dipolar dissociation (DD) channel e⁻ + Sn(SH)3 → [SH]⁻ + [Sn(SH)2]⁺ + e⁻ (gas phase); B2GP-PLYP-D3(BJ)//ωB97X-D3(BJ) (remark: not checked against measurements); 0 K thermochemical limit for the reaction: 7.82 eV
*CH2OH → *CHOH + *H over Cu(111); harmonic transition-state theory on optB88-vdW//rev-vdW-DF2 (remark: the same calculation in rev-vdW-DF2 missed its lab check on barriers); log10 k_f(200 °C) in s⁻¹: 4.7; log10 k_f(300 °C) in s⁻¹: 6.1; log10 k_f(400 °C) in s⁻¹: 7.2; log10 of the backward rate constant in site⁻¹ s⁻¹ at 300 °C and unit coverages: 9.3
amorphous In-Zn oxide (In:Zn = 1:3), O atom (of a hydroxyl; neighbours Zn at 1.96 Å (which has 4 O), Zn at 2.06 Å (4 O), In at 2.27 Å (6 O); H at 1.007 Å; 1.01 Å from the defect) at interstitial H (charge -1; as a hydroxyl; nearest metals In at 2.3 Å, Zn at 2.4 Å, Zn at 2.6 Å, In at 2.7 Å and Zn at 2.7 Å); LAK on r2SCAN geometries (remark: such values missed their lab check; a learned potential made the glass; it may ionize in a larger cell; metals trap two of the electrons, and in HSE06 such forms are almost never as stable as charge +1); C_Q (e²qQ/h) of ¹⁷O: -4.02 MHz; asymmetry parameter η of the electric field gradient tensor: 0.31
amorphous Si3N4 with 4.3 NH2 and 4.3 NH per nm², Ta atom (bonded to 5 Cl, and to N of the surface) of intact adsorbed TaCl5, coverage 0.86 per nm²; HSE06 ΔSCF on r2SCAN+rVV10 geometries (remark: not checked against measurements; one small patch, and a learned potential made the glass; the surface is metastable, as it has a lower form; a bond of the surface opens; less sure, as electrons probably drifted into a level that the hole pulls down; less sure for a transition metal in a compound); ΔE_B(Ta 4f7/2) relative to Ta bound to 5 Cl in TaCl5(g): -3.38 eV